DFT results

Q: What does optB88-vdW give for a neutral tellurium monovacancy (next to 3 Nb) in hexagonal NbMoTe₄ (niobium molybdenum telluride) [P6̄m2] (24-atom supercell, elemental reference states) (remark: doubtful: it includes the strain energy of another functional's geometry)?
A: The ΔEf is 1.90 eV.

Task: estimate the PET-OMat-S (machine-learned potential) result for a neutral hafnium monovacancy in orthorhombic HfTiO₄ (hafnium titanium oxide) [Pmc2₁] (24-atom supercell, elemental reference states).
Answer: ΔEf 15.06 eV

Q: What does SevenNet-0 (machine-learned potential) give for a neutral selenium monovacancy (4-fold site) in monoclinic Bi₂Se₃O₁₀ [C2/c] (30-atom supercell, elemental reference states)?
A: The ΔEf is 4.67 eV.

Q: What does PBE+D3(BJ) give for a neutral gallium monovacancy (next to 3 Ga, 4 Ge and 3 Si) in triclinic GaSiGe₂ [P1] (32-atom supercell, elemental reference states) (remark: doubtful: it includes the strain energy of another functional's geometry)?
A: The ΔEf is 0.81 eV.

Q: What does r2SCAN give for a neutral carbon monovacancy (site 2 of 3) in trigonal SnSi₅C₆ [P31m] (36-atom supercell, elemental reference states)?
A: The ΔEf is 5.46 eV.

Task: estimate the PBE result for a neutral P vacancy in zinc-blende AlP [F-43m] (54-atom cell, P-rich).
Answer: ΔEf 4.12 eV

Q: What does LDA give for a neutral Si vacancy (8-fold site) in C49 TiSi2 [Cmcm] (30-atom cell, Si-rich) (remark: doubtful: it includes the strain energy of another functional's geometry)?
A: The ΔEf is 1.61 eV.

Q: What does r2SCAN give for a neutral Si-on-Ge antisite (site 2 of 3) in Ge3Si3N8 [Cc] (28-atom cell, from the pure elements)?
A: The ΔEf is -2.46 eV.